Crystal, Symmetry, System, Functional, Remark, Result
methylated amorphous SiO2 with 2.8 Si-CH3/nm² and 1.4 OH/nm² (model of SiOCH), -, "reaction Ru(tmm)(CO)3 → Ru(tmm)(CO)2* + CO (Ru(tmm)(CO)3 = tricarbonyl(trimethylenemethane)ruthenium) at a full inhibitor layer of 1,3-dimethylimidazol-2-ylidene (bound by IMe + H* → C5H9N2*; 0.7 per nm²), at a gas pressure of 10 Pa, in a 1.45 nm² simulation cell", transition-state theory on optB88-vdW//r2SCAN+rVV10, not checked against measurements; an unconfirmed saddle; one patch of a glass that a learned potential made; the slab may have a lower form; with estimated vibrations, "base-10 logarithm of the per-site net rate in s⁻¹ at 150 °C, assuming no competing reactions -11.8; base-10 logarithm of the per-site net rate in s⁻¹ at 250 °C, assuming no competing reactions -9.7; base-10 logarithm of the per-site net rate in s⁻¹ at 350 °C, assuming no competing reactions -8.2"
orthorhombic SnPdCa, "Pnma, No. 62", r2SCAN-optimized geometry with lattice parameters b < a < c, GGA-PBEsol, -, ⟨vF⟩ 5.75 ×10⁵ m/s
gas-phase electron-impact dissociative ionization AsH2(NCO) + e⁻ → H⁺ + AsH(NCO) + 2e⁻, -, -, r2SCAN-D4//ωB97X-D3(BJ), not checked against measurements, thermodynamic threshold (T = 0 K) 16.44 eV
gaseous SiCl3OCHO, -, -, ωB97X-D3(BJ), -, μ 1.66 D
pristine Mo(110), -, "reaction [C4H9S]* + InMe3 → Me* + [C4H9S]InMe2 (InMe3 = trimethylindium) at a full inhibitor layer of butanethiol (bound by BuSH → C4H9S* + ½ H2; 5.9 per nm²), at a gas pressure of 10 Pa, in a 1.54 nm² simulation cell", transition-state theory on optB88-vdW//r2SCAN+rVV10, "not checked against measurements; from a constrained structure, not a true saddle; the top may be a constrained point on the way into the layer; with estimated vibrations", Arrhenius activation energy referenced to the adsorbed state at 250 °C 3.27 eV; decadic logarithm of the rate coefficient in s⁻¹ for reaction out of the adsorbed state at 250 °C -19.4; log10 of the reaction probability at 250 °C -31.6
wurtzite CoO(0001) with 5.7 bridging OH per nm² (a model of cobalt's native oxide), -, "reaction Ru(EtCp)2 → C14H17Ru* + H* (by C-H scission; Ru(EtCp)2 = bis(ethylcyclopentadienyl)ruthenium) at a full inhibitor layer of acetic acid (bound by AcOH + OH* → C2H3O2* + H2O; 5.7 per nm²), 1.40 nm² cell", r2SCAN+rVV10, -, partial charge of the reacting O atom at the transition state from Bader analysis -1.25 e; partial charge of the reacting Co atom at the transition state from Bader analysis 1.19 e; partial charge of the reacting C atom at the transition state from Bader analysis -0.36 e; partial charge of the reacting H atom at the transition state from Bader analysis 0.44 e
"nitrogen-on-oxygen substitutional defect in InGaZnO4 (amorphous, 270 K/ps cooling)", -, "at an O site with original bond lengths of 1.89, 1.95 and 2.10 Å (Zn–O) and 2.17 Å (In–O)", HISS, "a learned potential made the glass; not checked against measurements, and a related check on crystals missed; one site in one model", transition level ε(+/-) measured down from the CBM 1.37 eV; transition level ε(+/-) measured from the VBM 1.96 eV
alpha-Si3N4, P31c, "Pd on Si's site, on the 6c site with 4 N neighbours at a mean 1.74 Å", DD-RSH-CAM, less sure for a partly filled d or f shell, transition level ε(+/0) measured from the VBM 1.14 eV; transition level ε(+/0) measured down from the CBM 6.11 eV; transition level ε(0/-) measured from the VBM 2.34 eV; transition level ε(0/-) measured down from the CBM 4.91 eV; transition level ε(-/2-) measured from the VBM 3.60 eV; transition level ε(-/2-) measured down from the CBM 3.65 eV